RPBE//r2SCAN+rVV10 predicts that the etch step (*Ge)2GeI2 + I(g) → (*Ge)GeI3 + *Ge• (I• breaking the Ge-Ge back bond; once the site has reacted with 1 HI) on dimer-reconstructed Ge(100)-(2×1) surface with each dimer atom capped by one H (1.28 nm² cell) (remark: not checked against measurements; without the halogen atom's spin-orbit coupling) has an adsorption energy before reaction (negative if bound) of -0.18 eV and a ΔE_rxn (separated reactants → product) of -0.61 eV.
RPBE//r2SCAN+rVV10 predicts that the reaction Mg-O-H* + Ti(OMe)4 → Mg-O-Ti(OMe)3* + MeOH (next cycle's ligand exchange; following O-H* + MgCp2 → O-Mg(C5H5)* + CpH and then O-Mg(C5H5)* + H2O → O-Mg(OH)* + CpH; the grafted Mg is bonded to two O and one OH of the surface) on hydroxylated α-cristobalite SiO2(101) (single silanols, 4.9 OH/nm²) (1.63 nm² cell) (remark: not checked against measurements; the starting surface has a lower form) has a reactant adsorption energy (negative if bound) of -0.79 eV, an energy of reaction ΔE_r (reactants and products both separated) of -0.43 eV, a ΔE (separated reactants → adsorbed products, before desorption) of -0.48 eV and a desorption energy of the gaseous byproduct of 0.05 eV.
r2SCAN+rVV10 gives the reaction SiH2Cl2(g) → SiHCl2* + H* (dissociative adsorption) at neighbouring atoms of two dimers in one row (bare Si and bare Si) on clean Si(001)-(2×1) (2.36 nm² cell) (remark: not checked against measurements) an adsorption energy before reaction (negative if bound) of -0.49 eV.
rev-vdW-DF2//r2SCAN+rVV10 predicts that the etch step *GaF + HCl(g) → *GaF-Cl + H (on 1 N) (HCl splitting its H-Cl bond) on GaN(10-10) surface passivated with one fluorine atom on every top-layer gallium and one hydrogen atom on every top-layer nitrogen (0.99 nm² cell) (remark: not checked against measurements) has a reactant adsorption energy (negative if bound) of -0.41 eV and a ΔE (separated reactants → product) of 0.43 eV.
rev-vdW-DF2//r2SCAN+rVV10 predicts that the reaction O-H* + YCp3 → O-Y(C5H5)2* + CpH (first ligand exchange) on hydroxylated α-Al2O3(0001), with 15.3 bridging OH per nm² (1.37 nm² cell) (remark: not checked against measurements; a ligand has slipped in that state) has a reactant adsorption energy (negative if bound) of -0.84 eV.
rev-vdW-DF2//r2SCAN+rVV10 predicts that the ligand transfer F* + SiHCl(CH3)2 → H* + SiFCl(CH3)2, which hands H to a top Hf atom (originally bonded to 5 F and 3 O) on fluorinated m-HfO2(-111) with 18.3 F/nm² (1.31 nm² cell) (remark: not checked against measurements; the starting site has a lower form; the surface is metastable, as it has a lower form) has an adsorption energy before reaction (negative if bound) of -0.49 eV, a reaction energy before product desorption, relative to the separated reactants of 0.37 eV and an energy of reaction from isolated reactants to desorbed products, with the surface in its most stable structure found of 0.29 eV.
HSE06-D3(BJ)//r2SCAN+rVV10 predicts that the reaction N-Ti(NMe2)3* + N2H4 → N-Ti(NMe2)2(NHNH2)* + HNMe2 (co-reactant's ligand exchange; following N-H* + Ti(NMe2)4 → N-Ti(NMe2)3* + HNMe2; the grafted Ti is bonded to one NH of the surface) on β-Si3N4(0001) functionalized with 6.0 NH2 and 6.0 NH per square nanometer (1.50 nm² cell) (remark: not checked against measurements) has a reactant adsorption energy (negative if bound) of -0.57 eV, an energy of reaction ΔE_r (reactants and products both separated) of -0.05 eV, a reaction energy from separated reactants to separated products at the most favorable site found of -0.37 eV, a ΔE (separated reactants → adsorbed products, before desorption) of 0.11 eV and a desorption energy of the gaseous byproduct of -0.16 eV.
RPBE//r2SCAN+rVV10 predicts that the reaction TiCl4 → TiCl3* + Cl* (dissociative adsorption) on bare monoclinic WO3(001) (1.08 nm² cell) (remark: not checked against measurements) has an adsorption energy before reaction (negative if bound) of 0.59 eV, a reaction energy ΔE, separated reactants → product of 1.02 eV and a reaction energy relative to the separated reactants, product at the best site found of 1.47 eV.